{"formula": "ZnIn2GeO6", "sg": "R3", "case": "uniaxial [0001] strain of -1.6%", "xc": "r2SCAN", "elastic strain energy [meV atom⁻¹]": 1.807, "uniaxial stress (+ tensile, − compressive) [GPa]": -2.944}
{"formula": "Ba2Ru3O8", "sg": "C2/m", "case": "-2.4% biaxial strain in the (001) plane", "xc": "MACE-MPA-0 (machine-learned potential)", "elastic strain energy [meV atom⁻¹]": 4.276, "average in-plane normal stress (+ tensile, − compressive) [GPa]": -1.806}
{"formula": "YLuN2", "sg": "P-3m1", "case": "biaxially strained by +2.4% in the (0001) plane, cell otherwise fixed", "xc": "r2SCAN", "elastic strain energy [meV atom⁻¹]": 20.32, "average in-plane normal stress (+ tensile, − compressive) [GPa]": 9.852}
{"formula": "Cr3Ge", "sg": "Fm-3m", "case": "biaxially strained by +1% in the (111) plane, cell otherwise fixed", "xc": "PET-OMat-S (machine-learned potential)", "elastic strain energy [meV atom⁻¹]": 2.338, "average in-plane normal stress (+ tensile, − compressive) [GPa]": 2.944}
{"formula": "LiLa2TaO6", "sg": "P2_1/c", "case": "+1.2% shear deformation between [100] and [010]", "xc": "PBEsol", "elastic strain energy [meV atom⁻¹]": 0.273, "shear stress τ [GPa]": 0.573}
{"formula": "UIr2Ge2", "sg": "I4/mmm", "case": "biaxially strained by +1% in the (001) plane", "xc": "HSE06", "remark": "not the ground state; doubtful", "elastic strain energy [meV atom⁻¹]": 3.442, "average in-plane normal stress (+ tensile, − compressive) [GPa]": 2.958}
{"formula": "Sc4RhCu2In", "sg": "R-3m", "case": "+1.5% shear deformation between [0001] and [1-100]", "xc": "PET-OMat-S (machine-learned potential)", "elastic strain energy [meV atom⁻¹]": 0.468, "shear stress τ [GPa]": 0.527}
{"formula": "TiPt5P", "sg": "P4/mmm", "case": "+1% biaxial strain in the (001) plane", "xc": "PET-OMat-S (machine-learned potential)", "elastic strain energy [meV atom⁻¹]": 2.841, "average in-plane normal stress (+ tensile, − compressive) [GPa]": 2.881}
{"formula": "Zr2Se3Te", "sg": "C2/m", "case": "uniaxial [010] strain of +0.5%", "xc": "r²SCAN+D3(BJ)", "elastic strain energy [meV atom⁻¹]": 0.169, "uniaxial stress (+ tensile, − compressive) [GPa]": 0.482}
{"formula": "RbKBrI", "sg": "P4/mmm", "case": "biaxially strained by +0.8% in the (110) plane", "xc": "PET-OMat-S+D3(BJ) (machine-learned potential)", "elastic strain energy [meV atom⁻¹]": 0.593, "average in-plane normal stress (+ tensile, − compressive) [GPa]": 0.269}
{"formula": "Pb5CdSeTe5", "sg": "P3m1", "case": "-2.4% biaxial strain in the (0001) plane, other dimensions held", "xc": "HSE06", "remark": "doubtful: two programs disagree under PBEsol", "elastic strain energy [meV atom⁻¹]": 12.34}
{"formula": "Fr2ZnCdAs2", "sg": "P-6m2", "case": "biaxially strained by +1.5% in the (0001) plane", "xc": "HSEsol+SOC", "elastic strain energy [meV atom⁻¹]": 4.752, "average in-plane normal stress (+ tensile, − compressive) [GPa]": 1.488}
{"formula": "CsPdO6Br", "sg": "P312", "case": "+0.75% biaxial strain in the (11-20) plane", "xc": "vdW-DF-cx", "elastic strain energy [meV atom⁻¹]": 0.486, "average in-plane normal stress (+ tensile, − compressive) [GPa]": 0.712}
{"formula": "Ba3Ni2O6", "sg": "I4/mmm", "case": "biaxially strained by -2.4% in the (100) plane, cell otherwise fixed", "xc": "MACE-MPA-0 (machine-learned potential)", "elastic strain energy [meV atom⁻¹]": 11.99, "average in-plane normal stress (+ tensile, − compressive) [GPa]": -5.287}
{"formula": "BiNbO4", "sg": "Cmc2_1", "case": "biaxially strained by +0.75% in the (001) plane", "xc": "MACE-MPA-0 (machine-learned potential)", "elastic strain energy [meV atom⁻¹]": 1.073, "average in-plane normal stress (+ tensile, − compressive) [GPa]": 1.571}
{"formula": "Ca3Ga2O6", "sg": "I4/mmm", "case": "uniaxial [100] strain of +2%", "xc": "PET-OMat-S (machine-learned potential)", "elastic strain energy [meV atom⁻¹]": 0.523, "uniaxial stress (+ tensile, − compressive) [GPa]": 0.672}
{"formula": "Bi2O2ClBr", "case": "isolated sheet, under an in-plane biaxial strain of +2%", "xc": "PBEsol", "elastic strain energy [meV atom⁻¹]": 7.544, "average in-plane stress (tensile positive) [N/m]": 2.382}
{"formula": "As4Te3", "sg": "R-3m", "case": "biaxially strained by -0.8% in the (0001) plane", "xc": "PBEsol", "elastic strain energy [meV atom⁻¹]": 1.092, "average in-plane normal stress (+ tensile, − compressive) [GPa]": -0.859}
{"formula": "La2PdPtGe2N2", "sg": "P-4m2", "case": "uniaxial [110] strain of +0.8%", "xc": "PET-OMat-S (machine-learned potential)", "elastic strain energy [meV atom⁻¹]": 0.412, "uniaxial stress (+ tensile, − compressive) [GPa]": 0.860}
{"formula": "In2Al4P3Sb3", "sg": "P3m1", "case": "biaxially strained by -3% in the (0001) plane, cell otherwise fixed", "xc": "PBEsol", "elastic strain energy [meV atom⁻¹]": 22.80, "average in-plane normal stress (+ tensile, − compressive) [GPa]": -4.696}
{"formula": "Zn6STe5", "sg": "P3m1", "case": "+3% biaxial strain in the (10-10) plane", "xc": "PET-OMat-S (machine-learned potential)", "elastic strain energy [meV atom⁻¹]": 12.80, "average in-plane normal stress (+ tensile, − compressive) [GPa]": 2.379}
{"formula": "PtNi4Al5", "sg": "P4/m", "case": "-3% biaxial strain in the (001) plane, other dimensions held", "xc": "SevenNet-l3i5 (machine-learned potential)", "elastic strain energy [meV atom⁻¹]": 24.94, "average in-plane normal stress (+ tensile, − compressive) [GPa]": -11.32}
{"formula": "Ca3Ti2O7", "sg": "Cmc21", "case": "+1.5% biaxial strain in the (001) plane", "xc": "rigid-ion Morse (force field)", "elastic strain energy [meV atom⁻¹]": 4.555, "average in-plane normal stress (+ tensile, − compressive) [GPa]": 3.985}
{"formula": "H-type La2Si2O7", "case": "uniaxial [010] strain of -0.75%", "xc": "r2SCAN", "elastic strain energy [meV atom⁻¹]": 0.360, "uniaxial stress (+ tensile, − compressive) [GPa]": -1.169}